Simulation summary

Crystal  System  Method  Remark  Result
amorphous In-Ga-Zn-O (In:Ga:Zn = 10:1:1)  In atom (bonded to 6 O; 3.55 Å from the defect) at interstitial H (charge -1; as H on metal; nearest metals Ga at 1.6 Å, In at 2.9 Å, In at 3.1 Å, Zn at 3.2 Å and In at 3.3 Å)  LAK on r2SCAN geometries  such values missed their lab check, which had only other elements; a learned potential made the glass; the structure isn't a minimum in HSE06; usually not the lowest form at this charge  ¹¹⁵In nuclear quadrupole coupling constant (C_Q) -181 MHz
a-InGaZnO4 (low density, 4.75 g/cc)  In atom (bonded to 5 O and 1 H; to 6 O without the defect; 2.07 Å from the defect) at an O vacancy holding two H (charge 0; as two H on metals; the missing O was bonded to 2 In, 1 Ga and 1 Zn; nearest metals In at 2.0 Å, Ga at 2.3 Å, Zn at 2.6 Å, In at 2.6 Å and Zn at 3.5 Å)  HSE06 on r2SCAN geometries  such values missed their lab check, which had only other elements; a learned potential made the glass; includes a lasting rearrangement of the glass  ¹¹⁵In nuclear quadrupole coupling constant (C_Q) 194 MHz
amorphous In-Ga-Zn-O (In:Ga:Zn = 2:3:1)  In atom (bonded to 5 O; 2.88 Å from the defect) at interstitial H (charge +1; as a hydroxyl; nearest metals Ga at 2.6 Å, Zn at 2.6 Å, In at 2.7 Å, In at 2.7 Å and In at 2.7 Å)  HSE06 on r2SCAN geometries  such values missed their lab check, which had only other elements; a learned potential made the glass; the structure isn't a minimum in HSE06; includes a lasting rearrangement of the glass  ¹¹⁵In nuclear quadrupole coupling constant (C_Q) 195 MHz
amorphous In-Ga-Zn-O (In:Ga:Zn = 5:1:6)  In atom (neighbours O at 2.05, 2.11, 2.12, 2.22 and 2.26 Å; nearest metal Zn at 3.01 Å; 2.66 Å from the defect) at interstitial H (charge +1; as a hydroxyl; nearest metals Ga at 2.6 Å, In at 2.7 Å, In at 2.8 Å, In at 2.9 Å and Zn at 3.3 Å)  LAK on r2SCAN geometries  such values missed their lab check, which had only other elements; a learned potential made the glass  ¹¹⁵In nuclear quadrupole coupling constant (C_Q) -219 MHz; asymmetry parameter η of the electric field gradient tensor 0.60
amorphous ternary oxide containing indium and zinc in a mole ratio of 1 to 3  In atom (bonded to 5 O; 3.41 Å from the defect) at interstitial H (charge -1; as a hydroxyl; nearest metals Zn at 2.5 Å, Zn at 2.6 Å, Zn at 2.7 Å, Zn at 2.7 Å and Zn at 2.8 Å)  r2SCAN  such values missed their lab check, which had only other elements; a learned potential made the glass; it may ionize in a larger cell; metals trap two of the electrons, and in HSE06 such forms are almost never as stable as charge +1; includes a lasting rearrangement of the glass  ¹¹⁵In nuclear quadrupole coupling constant (C_Q) 238 MHz; asymmetry parameter η of the electric field gradient tensor 0.37
amorphous In-Ga-Zn-O (In:Ga:Zn = 4:1:1)  In atom (bonded to 5 O and 1 H; to 5 O without the defect; 2.29 Å from the defect) at an O vacancy holding one H (charge -1; as H on metal; the missing O was bonded to 3 In; nearest metals In at 2.0 Å, In at 2.1 Å, In at 2.3 Å, In at 3.1 Å and In at 3.3 Å)  LAK on r2SCAN geometries  such values missed their lab check, which had only other elements; a learned potential made the glass; metals trap two of the electrons, and in HSE06 such forms are almost never as stable as charge +1; includes a lasting rearrangement of the glass  ¹¹⁵In nuclear quadrupole coupling constant (C_Q) 221 MHz
amorphous In-Zn oxide (In:Zn = 5:1)  In atom (bonded to 7 O; 3.78 Å from the defect) at an O vacancy (charge 0; the missing O was bonded to 3 In and 1 Zn; nearest metals In at 2.1 Å, Zn at 2.1 Å, In at 2.1 Å, In at 2.4 Å and In at 3.8 Å)  HSE06 on r2SCAN geometries  such values missed their lab check, which had only other elements; a learned potential made the glass; it may ionize in a larger cell  ¹¹⁵In nuclear quadrupole coupling constant (C_Q) -268 MHz
amorphous In-Zn oxide (In:Zn = 2:1)  In atom (bonded to 5 O; to 4 O without the defect; 3.17 Å from the defect) at an O vacancy (charge +2; the missing O was bonded to 2 In and 1 Zn; nearest metals In at 2.1 Å, Zn at 2.4 Å, In at 3.0 Å, Zn at 3.0 Å and In at 3.2 Å)  HSE06 on r2SCAN geometries  such values missed their lab check, which had only other elements; a learned potential made the glass; includes a lasting rearrangement of the glass  ¹¹⁵In nuclear quadrupole coupling constant (C_Q) -296 MHz
amorphous In-Ga-Zn-O (In:Ga:Zn = 3:2:1)  In atom (bonded to 6 O and 1 H; to 6 O without the defect; 2.32 Å from the defect) at interstitial H (charge -1; as H on metal; nearest metals Ga at 1.5 Å, In at 2.3 Å, Ga at 3.4 Å, Ga at 3.7 Å and Zn at 3.8 Å)  LAK on r2SCAN geometries  such values missed their lab check, which had only other elements; a learned potential made the glass; usually not the lowest form at this charge; includes a lasting rearrangement of the glass; the sign means little, as η is near 1  ¹¹⁵In nuclear quadrupole coupling constant (C_Q) -150 MHz
amorphous In-Ga-Zn-O (In:Ga:Zn = 3:1:1)  In atom (bonded to 6 O at 2.11 to 2.36 Å), defect-free, quenched sample 5  LAK on r2SCAN geometries  such values missed their lab check, which had only other elements; a learned potential made the glass; the sign means little, as η is near 1  ¹¹⁵In nuclear quadrupole coupling constant (C_Q) 157 MHz
amorphous ternary oxide containing indium and gallium in a mole ratio of 3 to 1  In atom (with a share of the trapped electrons; neighbours O at 2.19, 2.24, 2.27, 2.58 and 2.64 Å; nearest metal In at 3.08 Å; 1.48 Å from the defect) at an O vacancy (charge 0; the missing O was bonded to 3 In and 1 Ga; nearest metals In at 1.5 Å, In at 2.4 Å, Ga at 2.5 Å, In at 2.6 Å and In at 2.8 Å)  LAK on r2SCAN geometries  such values missed their lab check, which had only other elements; a learned potential made the glass; it may ionize in a larger cell; includes a lasting rearrangement of the glass  ¹¹⁵In nuclear quadrupole coupling constant (C_Q) 242 MHz; asymmetry parameter η of the electric field gradient tensor 0.57
amorphous ternary oxide containing indium and zinc in a mole ratio of 1 to 2  In atom (neighbours O at 2.03, 2.06, 2.10, 2.17 and 2.36 Å; nearest metal Zn at 3.00 Å; 1.95 Å from the defect) at an O vacancy (charge +2; the missing O was bonded to 2 In and 2 Zn; nearest metals Zn at 1.9 Å, In at 1.9 Å, Zn at 2.0 Å, In at 2.5 Å and Zn at 3.0 Å)  r2SCAN  such values missed their lab check, which had only other elements; a learned potential made the glass  ¹¹⁵In nuclear quadrupole coupling constant (C_Q) 256 MHz; asymmetry parameter η of the electric field gradient tensor 0.82
amorphous In-Ga-Zn oxide (In:Ga:Zn = 2:1:2)  In atom (bonded to 4 O; to 5 O without the defect; 1.90 Å from the defect) at an O vacancy (charge 0; the missing O was bonded to 2 In and 1 Zn; nearest metals In at 1.7 Å, In at 1.9 Å, Zn at 2.0 Å, Zn at 2.9 Å and Ga at 3.6 Å)  LAK on r2SCAN geometries  such values missed their lab check, which had only other elements; a learned potential made the glass  ¹¹⁵In nuclear quadrupole coupling constant (C_Q) -183 MHz
amorphous ternary oxide containing indium and gallium in a mole ratio of 1 to 2  In atom (neighbours O at 2.04, 2.07, 2.13, 2.23, 2.33 and 2.59 Å; nearest metal Ga at 3.15 Å; 2.71 Å from the defect) at interstitial H (charge +1; as a hydroxyl; nearest metals Ga at 2.5 Å, Ga at 2.7 Å, Ga at 2.7 Å, In at 2.7 Å and Ga at 3.3 Å)  LAK on r2SCAN geometries  such values missed their lab check, which had only other elements; a learned potential made the glass; the sign means little, as η is near 1  ¹¹⁵In nuclear quadrupole coupling constant (C_Q) 379 MHz; asymmetry parameter η of the electric field gradient tensor 0.95
amorphous In-Ga-Zn oxide (In:Ga:Zn = 1:1:2)  In atom (bonded to 5 O; 3.35 Å from the defect) at interstitial H (charge -1; as H on metal; nearest metals Zn at 1.7 Å, Ga at 1.7 Å, Zn at 2.6 Å, Ga at 3.2 Å and In at 3.3 Å)  LAK on r2SCAN geometries  such values missed their lab check, which had only other elements; a learned potential made the glass; usually not the lowest form at this charge; includes a lasting rearrangement of the glass  ¹¹⁵In nuclear quadrupole coupling constant (C_Q) 207 MHz
amorphous In-Ga-Zn-O (In:Ga:Zn = 2:1:1)  In atom (bonded to 6 O; 3.18 Å from the defect) at an O vacancy with one H 2.6 Å away (charge -1; as H on metal; the missing O was bonded to 1 In, 1 Ga and 2 Zn; the metals nearest to the vacant site are Ga at 1.6 Å, In at 1.7 Å, Zn at 2.2 Å, Zn at 2.3 Å and Zn at 3.6 Å)  HSE06 on r2SCAN geometries  such values missed their lab check, which had only other elements; a learned potential made the glass; metals trap two of the electrons, and in HSE06 such forms are almost never as stable as charge +1  ¹¹⁵In nuclear quadrupole coupling constant (C_Q) -230 MHz